Computed values

| Formula | Space group | System | Functional | Result |
|---|---|---|---|---|
| MgCa4 | I4/m | - | DFT-PBEsol | lowest ω_opt(Γ) (< 0 if imaginary) 86.39 cm-1 |
| Al3NiY3Ge2 | P31m | neutral germanium-on-aluminum antisite defect (Ge_Al), supercell size: 27 atoms | DFT-r2SCAN | average outward movement of the atoms coordinating the defect site 0.100 Å; largest displacement magnitude among host-lattice atoms 0.146 Å |
| Nb3Mo2Ru | - | (010) film, about 14 Å thick ({110} on the underlying cubic axes), with Co for the outermost Ru | DFT-r2SCAN | density of states N(E) averaged over approximately E_F ± 0.2 eV 0.688 states/eV per atom; electron spin polarization in an energy window around E_F -2.56 % |
| AgRh2Sr6 | P-31m | - | HISS | density of states N(E) averaged over approximately E_F ± 0.4 eV 0.475 states/eV per atom |
| NbHfCN | P3m1 | - | DFT-HSE06 | calculated band gap 0.00 eV |
| Ni5Ir(010) surface | Amm2 | 7.6 Å thick film | DFT-PBEsol | surface energy per unit area 2.70 J m-2 |
| Al4ScAs3Se3 | Pmm2 | - | DFT-HSE06 | calculated band gap 1.69 eV |
| ordered K0.2Na0.8I | Immm | neutral vacant iodine site (Va_I) (site 2 of 3), supercell size: 30 atoms | DFT-HSE06 | calculated largest eigenvalue gap in the neighborhood of the Fermi level 3.389 eV; calculated energy separation between the highest filled and lowest empty states 0.411 eV; M_tot per cell 1 μ_B; highest spin magnetic moment among all atomic sites 0.032 μ_B |